Crystal	Case	Functional	Remark	Result
polar o-HfO2 co-doped on the cation sublattice with Y (6.25%) and Mo (3.12%)	stress-free, one quasi-random Hf29Y2MoO64 cell	r²SCAN+rVV10	-	average Bader charge per Y atom 2.25 e; average Bader charge per Hf atom 2.73 e; average Bader charge per Mo atom 2.85 e; average Bader charge per O atom -1.35 e
antipolar Pbca ZrO2 co-doped with 6.25% Y on the cation sublattice and 3.12% H on the anion sublattice	stress-free, one quasi-random Zr30Y2O62H2 cell	r²SCAN+rVV10	-	average Bader charge per Y atom 2.22 e; average Bader charge per Zr atom 2.68 e; average Bader charge per O atom -1.35 e; average Bader charge per H atom -0.66 e
Y-doped, O-deficient tetragonal HfO2 (P42/nmc) with Y on 12.5% of cation sites and compensating vacancies on 3.12% of O sites	clamped to the polar phase's (111) plane at -2% biaxial strain, in its own lowest orientation, one quasi-random Hf28Y4O62 cell	r²SCAN+rVV10	the tetragonal cell is distorted, and is tetragonal only on average	average Bader charge per Y atom 2.26 e; average Bader charge per Hf atom 2.73 e; average Bader charge per O atom -1.38 e